amorphous InGaZnO4 of low density (4.75 g/cm³), In atom (with a share of the trapped electrons; neighbours O at 2.17, 2.30 and 2.51 Å; nearest metal Zn at 3.14 Å; 3.22 Å from the defect) at an O vacancy holding one H (charge -1; as H on metal; the missing O was bonded to 2 In, 1 Ga and 1 Zn; nearest metals Zn at 2.1 Å, Ga at 2.2 Å, In at 2.6 Å, Ga at 3.2 Å and In at 3.2 Å)
functional: HSE06 on r2SCAN geometries
remark: such values missed their lab check, which had only other elements; a learned potential made the glass; it may ionize in a larger cell; metals trap two of the electrons, and in HSE06 such forms are almost never as stable as charge +1; includes a lasting rearrangement of the glass
quadrupole coupling C_Q of ¹¹⁵In: -278 MHz
field-gradient asymmetry η: 0.63

fluorinated monoclinic HfO2(-111), with 18.3 F per nm², ligand transfer F* + SiHCl(CH3)2 → Cl* + SiHF(CH3)2, which hands Cl to a top Hf atom (originally bonded to 5 F and 3 O), 1.31 nm² cell
functional: rev-vdW-DF2//r2SCAN+rVV10
remark: not checked against measurements; includes a rearrangement after desorption; the ligand ends on another atom; the starting site has a lower form; the surface is metastable, as it has a lower form
desorption energy of the gaseous product: -0.59 eV